DFT results

- CuAlGaS3Br [Cm]: DFT-r2SCAN shortest Al–neighbor distance in the first coordination shell 2.255 Å, maximum distance from Al to its first-shell neighbors 2.300 Å
- Al4SiGe3P4 [No. 8]: DFT-r2SCAN shortest Al–neighbor distance in the first coordination shell 2.365 Å, maximum distance from Al to its first-shell neighbors 2.498 Å